Computed values

H-transfer step from adsorbed CH₃NC(CH₃)NC to the Ru(10-15) surface, CH₃NC(CH₃)NC* → CH₂NC(CH₃)NC* + H* by harmonic transition-state theory on r2SCAN+rVV10//rev-vdW-DF2 (remark: the same calculation in rev-vdW-DF2 missed its lab check on barriers) -> lg(k_fwd/s⁻¹) at 200 °C 10.0, lg(k_fwd/s⁻¹) at 300 °C 10.4, lg(k_fwd/s⁻¹) at 400 °C 10.7, log10(k_rev/s⁻¹) at 300 °C, per site at unit coverages 5.2
CH₃C(CH₂)(CH₃)N* fragmentation step giving CH₃C(CH₃)N* + CH₂* on an Mo(321) slab by harmonic transition-state theory on r2SCAN+rVV10//rev-vdW-DF2 (remark: the same calculation in rev-vdW-DF2 missed its lab check on barriers) -> lg(k_fwd/s⁻¹) at 200 °C 5.6, lg(k_fwd/s⁻¹) at 300 °C 7.1, lg(k_fwd/s⁻¹) at 400 °C 8.1, log10(k_rev/s⁻¹) at 300 °C, per site at unit coverages 6.2
NH_ads → H_ads + N_ads on the (111) surface of rhodium by harmonic transition-state theory on optB88-vdW//rev-vdW-DF2 (remark: the same calculation in rev-vdW-DF2 missed its lab check on barriers) -> lg(k_fwd/s⁻¹) at 200 °C 1.7, lg(k_fwd/s⁻¹) at 300 °C 3.8, lg(k_fwd/s⁻¹) at 400 °C 5.3, log10(k_rev/s⁻¹) at 300 °C, per site at unit coverages 4.0
the reaction IrF* → Ir* + F* on Ir(211) precovered with 7.3 CO per nm², 1.09 nm² cell by harmonic transition-state theory on optB88-vdW//rev-vdW-DF2 (remark: the same calculation in rev-vdW-DF2 missed its lab check on clean surfaces' barriers; the layer rearranges into a higher form than its reference, and a lower one may exist; the layer has a lower arrangement that the search missed) -> lg(k_fwd/s⁻¹) at 200 °C 3.4, lg(k_fwd/s⁻¹) at 300 °C 4.9, lg(k_fwd/s⁻¹) at 400 °C 6.0